Computed values

At the DFT (PBE) level, Ti2HfCN2 (Imm2) (+1% uniaxial strain along [100], other dimensions held) shows an electronic density of states near the Fermi level (within about 0.2 eV) of 0.367 states/eV per atom.
According to mBJ, zinc tin phosphide (ZnSnP₂) (I4̄2d, no. 122) (on the lattice of ZnSnAs2) has a calculated lowest direct band-gap energy E_dir of 1.115 eV. In experiments on unstrained ZnSnP2 (chalcopyrite, I-42d), the band gap is 1.45 eV.
According to WC, Zr2Cr2WRe (C2/m) (on the lattice of Zr2V2WRe) has an electronic density of states near the Fermi level (within about 0.2 eV) of 0.614 states/eV per atom.
At the GFN1-xTB (tight binding) level, InGa2Al2P5 (Cm) shows a Debye temperature from elastic constants of 383.2 K.
At the DFT (PBEsol) level, Ba₃ZrTi₂O₉ (Amm2, no. 38) shows a calculated band-gap energy of 2.12 eV.
According to DFT (PBE), LaRu₄P₁₂ (Im3̄, no. 204) (remark: doubtful) has an electronic density of states near the Fermi level (within about 0.4 eV) of 0.185 states/eV per atom.
At the DFT (PBE) level, ordered CdS₀.₅Se₀.₅ (P4̄m2, no. 115) (-3.6% biaxial strain in the (001) plane, other dimensions held) shows an electron effective mass of 0.09 m₀.
According to PET-MAD-S 1.6 (machine-learned potential), HgS (P63mc) (+2.25% biaxial strain in the (0001) plane) has a strain energy Es of 6.849 meV/atom and a mean in-plane stress (negative in compression) of 1.895 GPa.